Calculated properties

## TiCuTlSe3 in P2_1/m
hybrid DFT (HSE06) results
calculated band gap: 0.8 eV

## ScKF4 in C2/m
hybrid DFT (HSE06) results
calculated band gap: 8.7 eV

## Sc3PdO6 in R-3
hybrid DFT (HSE06) results
calculated band gap: 2.5 eV

## Mn5O8 in C2/m
GW (G0W0 from r2SCAN) results
calculated band gap: 2.0 eV